{"compound": "ScLaSr3N4", "space_group": "P1, no. 1", "method": "DFT-r2SCAN", "energy of formation [eV per atom]": -1.17}
{"compound": "Sn", "space_group": "I4/mmm, no. 139", "system": "no spin", "method": "r2SCAN+rVV10", "energy of formation [eV per atom]": 0.12, "lab value": "Sn (grey, Fd-3m): formation enthalpy = -2.1 kJ/mol, or -0.0218 eV/atom (298 K)"}
{"compound": "Hf4S5", "space_group": "Cm, no. 8", "method": "r2SCAN+rVV10", "energy of formation [eV per atom]": -1.71}
{"compound": "Al2HfNd", "space_group": "Cmcm, no. 63", "method": "DFT-r2SCAN", "energy of formation [eV per atom]": -0.34}
{"compound": "Ca2GaC2N5", "space_group": "P3, no. 143", "method": "DFT-r2SCAN", "energy of formation [eV per atom]": -0.81}
{"compound": "Cs2TlInS4", "space_group": "I-4", "method": "DFT-HSE06", "energy of formation [eV per atom]": -0.87}
{"compound": "InNi3P5", "space_group": "Pm, no. 6", "method": "r2SCAN+rVV10", "energy of formation [eV per atom]": -0.38}
{"compound": "schafarzikite (FeSb2O4)", "method": "r2SCAN+U+rVV10", "energy of formation [eV per atom]": -1.50}
{"compound": "BiCu", "space_group": "P-3, no. 147", "method": "optB86b-vdW", "energy of formation [eV per atom]": 0.07}
{"compound": "TcClF3", "space_group": "P-1", "method": "r2SCAN+rVV10", "energy of formation [eV per atom]": -1.99}
{"compound": "ZrC2N4", "space_group": "Pca2_1, no. 29", "method": "r2SCAN+rVV10", "energy of formation [eV per atom]": -0.63}
{"compound": "K5SiN3", "space_group": "P21/m", "method": "DFT-r2SCAN", "energy of formation [eV per atom]": -0.41}
{"compound": "AgCuPtS2", "space_group": "P-4m2", "method": "r2SCAN+rVV10", "energy of formation [eV per atom]": -0.27}
{"compound": "Mo4Te3", "space_group": "C2/m", "method": "r2SCAN+rVV10", "energy of formation [eV per atom]": 0.01}
{"compound": "ZrYAsS5", "space_group": "P2_1, no. 4", "method": "r2SCAN+rVV10", "energy of formation [eV per atom]": -1.44}
{"compound": "Ti5C2S", "space_group": "P6_3/mmc, no. 194", "method": "DFT-r2SCAN", "energy of formation [eV per atom]": -0.95}